{"compound": "substrate-free Hf0.5Zr0.5O2 film with a thickness of 8 cation layers, cut parallel to the (101) plane of the polar Pca21 crystal", "system": "peroxo species formed by adding 1 O to each surface of a 37 Å² cell, c-axis polarization, Hf and Zr occupying alternate cation planes", "method": "one-shot HSE06 on r2SCAN+rVV10 orbitals and geometries", "remark": "not checked against measurements", "energy of the crystal that it was cut from relative to the bulk monoclinic (P21/c) phase [meV per cation]": 66.1}
{"compound": "isolated HfO2(011) slab of 5 cation layers cleaved from the bulk polar orthorhombic Pmn21 phase", "system": "hkl in the 3.4 × 5.1 × 3.8 Å cell setting, NH-for-O substitution at 2 per 43 Å² on each face", "method": "PBEsol on r2SCAN+rVV10 geometries", "remark": "not checked against measurements", "energy of the crystal that it was cut from relative to the bulk monoclinic (P21/c) phase [meV per cation]": 115.1}